non-polar orthorhombic (Pbcn) HfO2 with Mg on 6.25% of the cation sites and Ta on 12.5% of the cation sites, stress-free, one quasi-random Hf26Ta4Mg2O64 cell
functional: r2SCAN+rVV10
mean net Bader charge of Ta: 3.05 e
mean net Bader charge of Hf: 2.73 e
mean net Bader charge of Mg: 1.77 e
mean net Bader charge of O: -1.36 e